Calculated properties

At the HSE03 level, Ge5C3 (space group P-43m) shows a calculated electronic band gap of 0.00 eV. According to DFT (PBEsol), ordered AlAs0.5Sb0.5(11-20) (space group R3m, No. 160) (slab thickness = 6.3 Å) has an ionization energy of 5.00 eV. At the DFT-LDA level, a phosphorus substitutional on tellurium (site 1 of 5) in BiSb3SeTe5 (space group Cm, No. 8) (1 of 15 replaced) shows a calculated largest eigenvalue gap in the neighborhood of the Fermi level of 0.210 eV and a calculated energy of the lowest unoccupied state relative to the highest occupied state of 0.000 eV. At the PBEsol+D3 level, a neutral zinc interstitial in Zn6STe5 (space group P-4m2, No. 115) (24-atom host supercell) shows a net spin magnetization integrated over the cell of 0.000 μ_B and a highest spin moment of any atom of 0.000 μ_B. According to DFT-LDA, a chlorine substitutional on sulfur (site 5 of 5) in ordered Sn0.8Ge0.2SSe (space group P3m1, No. 156) (20% Cl substitution) has a calculated energy of the lowest unoccupied state relative to the highest occupied state of 0.000 eV. According to DFT (PBEsol), Sc2AlN3 (space group Cmc2_1, No. 36) has a length of lattice vector a of 10.65 angstrom, a lattice constant b of 6.136 angstrom and a unit-cell edge length c of 4.453 angstrom. At the PBE0@PBE level, α-quartz GeO2 (space group P3_221, No. 154) shows a calculated electronic band gap of 5.82 eV. As measured, it has a band gap of 6.6 eV (hexagonal, quartz type). According to PBE+D3(BJ), ordered WS1.25Se0.75 (space group P3m1, No. 156) has a length of lattice vector a of 3.198 angstrom and a unit-cell edge length c of 24.74 angstrom. According to PET-OMAD-S (machine-learned potential), PtS2 (space group P-3m1, No. 164) (remark: doubtful: it includes the strain energy of another functional's geometry) has a formation energy of -0.43 eV/atom. In experiments on it, the formation enthalpy is -110.4 kJ/mol (298 K). At the DFT (PBE) level, Al2TaNbO8 (space group Cm) (remark: doubtful: the cell and its end members may not have kept one structure) shows an AlTaO4–AlNbO4 mixing energy (Cmc21 endmembers as reference) of 1.480 meV atom⁻¹. At the r2SCAN+D3(BJ) level, a sheet of WMoS2Se2 (space group Pm) (1 layer) shows a mean NN distance of 2.442 angstrom, a geometric thickness (center to center of the outermost atoms) of 3.426 angstrom, a length of lattice vector a of 3.237 angstrom and a lattice constant b of 5.596 angstrom. According to DFT (PBE), the (11-20) surface of CrMoCN (space group P3m1) (5.6 Å film) (remark: doubtful) has a surface energy of 2.27 J m-2.